According to transition-state theory on ωB97M-V//r2SCAN+rVV10, tetrakis(dimethylamido)hafnium adsorbed on a full inhibitor layer of bis(dimethylamino)dimethylsilane (bound by SiMe2(NMe2)2 + H* → SiC4H12N* + C2H7N; 2.1 per nm²), less one molecule per cell, on a-SiO₂ (4.1 OH/nm²) (1.45 nm² supercell) (remark: not checked against measurements; one patch of a glass that a learned potential made; the reference layer relaxed to a lower form; the slab has a lower form; with estimated vibrations) has an Arrhenius activation energy of molecular desorption at 250 °C of 0.77 eV, a log10 of the molecular desorption rate constant in s⁻¹ at 150 °C of 9.9, a log10 of the molecular desorption rate constant in s⁻¹ at 250 °C of 11.7 and a log10 of the molecular desorption rate constant in s⁻¹ at 350 °C of 12.9.

At the transition-state theory on optB88-vdW//r2SCAN+rVV10 level, (2,4-dimethylpentadienyl)(ethylcyclopentadienyl)ruthenium adsorbed on clean Ru(0001) (1.01 nm² supercell) (remark: not checked against measurements; crowded by its periodic images; the adsorbed molecule has a nearly broken bond) shows an Arrhenius activation energy of molecular desorption at 250 °C of 2.69 eV, a log10 of the molecular desorption rate constant in s⁻¹ at 150 °C of -12.7, a log10 of the molecular desorption rate constant in s⁻¹ at 250 °C of -6.5, a log10 of the molecular desorption rate constant in s⁻¹ at 350 °C of -2.3 and a log10 of the molecular desorption rate constant in s⁻¹ at 450 °C of 0.6.

According to transition-state theory on optB88-vdW//r2SCAN+rVV10, (cyclopentadienyl)tris(dimethylamido)hafnium adsorbed on a full inhibitor layer of 1,3-dimethylimidazol-2-ylidene (bound by IMe → C5H7N2* + ½ H2; 3.4 per nm²) on clean W(110) (1.48 nm² supercell) (remark: not checked against measurements; with estimated vibrations) has an Arrhenius activation energy of molecular desorption at 250 °C of 0.89 eV, a log10 of the molecular desorption rate constant in s⁻¹ at 150 °C of 8.4, a log10 of the molecular desorption rate constant in s⁻¹ at 250 °C of 10.5 and a log10 of the molecular desorption rate constant in s⁻¹ at 350 °C of 11.9.

According to transition-state theory on ωB97M-V//r2SCAN+rVV10, TiCl4 adsorbed on a full inhibitor layer of acetylacetone (enol) (bound by Hacac + NH2* → C5H7O2* + NH3; 3.4 per nm²), less one molecule per cell, on amorphous Si₃N₄ film surface with NH₂ and NH site densities of 4.3 and 4.3 nm⁻², respectively (1.16 nm² supercell) (remark: not checked against measurements; one patch of a glass that a learned potential made; the slab has a lower form; with estimated vibrations) has an Arrhenius activation energy of molecular desorption at 250 °C of 1.03 eV, a log10 of the molecular desorption rate constant in s⁻¹ at 150 °C of 6.0, a log10 of the molecular desorption rate constant in s⁻¹ at 250 °C of 8.4 and a log10 of the molecular desorption rate constant in s⁻¹ at 350 °C of 9.9.